Calculated properties

With HSE06 hybrid DFT, we obtain for Nb at an interstitial site in Si (charge +1, spin 1, about C3v symmetry, nucleus: Si with 4 Si at 2.33 to 2.36 Å, 4.82 Å from the atom with the most spin, mean of 3 alike) (remark: sensitive to the k-mesh; the isotropic part lacks core polarization) an isotropic part of the ²⁹Si hyperfine tensor of -16.3 MHz and an anisotropic ²⁹Si hyperfine constant b (A∥ = a + 2b) of -1.88 MHz. With HSE06 hybrid DFT, we obtain for O at an interstitial site complexed with H at an interstitial site in zinc-blende SiGe (an ordered alloy, charge 0, spin 1/2, about Cs symmetry, nucleus: Si with 1 H at 1.52 Å, 1 O at 1.63 Å and 2 Ge at 2.35 Å, 3.13 Å from the atom with the most spin) (remark: this charge is never the stable one; rough, as it's sensitive to the k-mesh; the isotropic part lacks core polarization) an isotropic part of the ²⁹Si hyperfine tensor of -11.4 MHz and an anisotropic ²⁹Si hyperfine constant b (A∥ = a + 2b) of -2.04 MHz. With DD-PBE0 on HSE06 geometries, we obtain for the N vacancy complexed with C at the Si position in beta-Si3N4 (charge -2, spin 1/2, on the N site with 3 Si at a mean 1.74 Å, about C1 symmetry, nucleus: Si with 4 N at 1.72 to 1.73 Å, 2.59 Å from the atom with the most spin) (remark: the isotropic part lacks core polarization) an isotropic part of the ²⁹Si hyperfine tensor of -58.8 MHz and an anisotropic ²⁹Si hyperfine constant b (A∥ = a + 2b) of -3.65 MHz. With r²SCAN on HSE06 geometries, we obtain for Fe on Si's site in Si2N2O [Cmc21] (charge -2, spin 2, about C1 symmetry, nucleus: Si with 3 N at 1.64 to 1.75 Å and 1 O at 1.65 Å, 2.97 Å from the atom with the most spin) (remark: the isotropic part lacks core polarization) an isotropic part of the ²⁹Si hyperfine tensor of -0.61 MHz and an anisotropic ²⁹Si hyperfine constant b (A∥ = a + 2b) of -0.46 MHz. With r²SCAN on HSE06 geometries, we obtain for a Si antisite on the Hf site in HfSiO4 [I41/amd] (charge +2, spin 1, about C1 symmetry, nucleus: Si with 4 O at 1.57 to 1.67 Å, 3.29 Å from the atom with the most spin) (remark: a lower, rearranged state exists; the isotropic part lacks core polarization) an isotropic part of the ²⁹Si hyperfine tensor of 15.0 MHz and an anisotropic ²⁹Si hyperfine constant b (A∥ = a + 2b) of 0.30 MHz. Calculations on N at an interstitial site complexed with the C self-interstitial in 4H-SiC (4H polytype, charge 0, spin 1/2, about C1 symmetry, nucleus: Si with 4 C at 1.84 to 1.89 Å, 2.75 Å from the atom with the most spin) with DD-PBE0 on HSE06 geometries (remark: this charge is never the stable one; the isotropic part lacks core polarization) yield an isotropic part of the ²⁹Si hyperfine tensor of -103 MHz and an anisotropic ²⁹Si hyperfine constant b (A∥ = a + 2b) of -7.14 MHz. With r²SCAN on HSE06 geometries, we obtain for Ga at the Si position complexed with C at the O position in α-quartz SiO2 [P3221] (charge -1, spin 1, about C1 symmetry, nucleus: Si with 3 O at 1.62 to 1.63 Å and 1 C at 1.77 Å, 1.77 Å from the atom with the most spin) (remark: the isotropic part lacks core polarization) an isotropic part of the ²⁹Si hyperfine tensor of 24.1 MHz and an anisotropic ²⁹Si hyperfine constant b (A∥ = a + 2b) of 2.18 MHz.